Calculated properties

With PET-OMat-S (machine-learned potential), we obtain for SrGeP2 (space group P3m1) an elastic modulus C11 of 33.13 GPa, an elastic modulus C12 of 28.79 GPa, an elastic modulus C13 of 25.69 GPa, an elastic modulus C33 of 101.5 GPa and an elastic modulus C44 of -8.96 GPa.
Calculations on ZrNbC2 (space group P-6m2) with PET-OMat-S (machine-learned potential) yield an elastic modulus C11 of 356.6 GPa, an elastic modulus C12 of 138.6 GPa, an elastic modulus C13 of 109.9 GPa, an elastic modulus C33 of 527.7 GPa and an elastic modulus C44 of -23.10 GPa.